Q: What does DFT (r2SCAN) give for In₄Al₃P₄As₃ [R3m] (under 0.5 GPa pressure)?
A: The length of lattice vector a is 4.096 Å, the c-axis length is 70.31 Å, the D_calc is 4.335 g/cc, the average nearest-neighbor distance ⟨dNN⟩ is 2.455 Å, the minimum distance from In to its nearest neighbors is 2.529 Å and the longest In bond length in the first coordination shell is 2.640 Å.

Task: estimate the M06-SX result for Cd₂Hg₂Zn₄SeS₇ [Pm] (+3% shear, axes [010] and [001]).
Answer: calculated energy band gap 1.84 eV

Q: What does hybrid DFT (HSE06) give for V4O9 [Pnma] (+1.5% uniaxial strain along [010], other dimensions held)?
A: The energy relative to the unstrained structure is 2.862 meV per atom and the σ_uniaxial (tensile > 0) is 4.927 GPa.

Task: estimate the DFT-PBEsol result for Ir2Pd2CoNi3Si4 [Pmm2].
Answer: formation energy per atom -0.62 eV/atom

Task: estimate the hybrid DFT (HSE06) result for LiAgC2 [P-6m2] (-1.5% biaxial strain in the (0001) plane).
Answer: electron band mass 0.34 m_e

Q: What does DFT (LDA) give for Mg₆SSe₄Te [P3m1]?
A: The electron band mass is 0.19 m_e.

Q: What does DFT (r2SCAN) give for Cd₆S₅Te [R3] (uniaxial strain ε = +0.5% along [1-100])?
A: The cell volume per atom is 26.9 A^3/atom.

Q: What does DFT-PBEsol give for BaTaCoO₆ [P312] (up-up-down magnetic order)?
A: The average nearest-neighbor distance ⟨dNN⟩ is 1.955 Å.

Q: What does rVV10 give for C7H6ClN3O4S2 [P1] (+1.5% biaxial strain in the (001) plane, other dimensions held)?
A: The energy relative to the unstrained structure is 0.603 meV per atom and the mean in-plane stress σ∥ (positive = tensile) is 0.561 GPa.

Task: estimate the HSE12 result for BaCo₂Si [P6₃/mmc] (-3.6% equibiaxial strain in (0001), other strain components zero).
Answer: calculated energy band gap 0.00 eV

Task: estimate the HSE06+D3 result for COTe [R3m] (remark: doubtful: the differences between the cells may be largely numerical noise or rounding; without LO-TO splitting).
Answer: top zone-centre optical mode 2035 cm⁻¹

Q: What does MACE-MPA-0 (machine-learned potential) give for WFeCo₆ [I4/mmm] (lattice fixed to that of WFeIr₆)?
A: The bulk elastic modulus is 68 GPa.

Q: What does mBEEF give for BaSrTl2I6 [R3]?
A: The lowest photon energy hν with α ≥ 10 μm⁻¹ is 4.302 eV, the optical reflectivity at a wavelength of 589 nm is 10.79 %, the 589 nm refractive index is 1.978, the 589 nm extinction coefficient is 0.000, the 193 nm refractive index is 1.531 and the 193 nm extinction coefficient is 1.229.

Q: What does r2SCANh give for Pb₅S₂SeTe₂ [I4mm] ((110) biaxial strain, ε = +2%)?
A: The calculated energy band gap is 1.34 eV.

Task: estimate the hybrid DFT (HSE06) result for Na2MnSnSe4 [I-4].
Answer: largest on-site spin moment 4.412 Bohr magnetons

Task: estimate the PET-MAD-S 1.6 (machine-learned potential) result for IrPt5 [C2/m] (at 12 GPa).
Answer: cell volume per atom 14.5 A^3/atom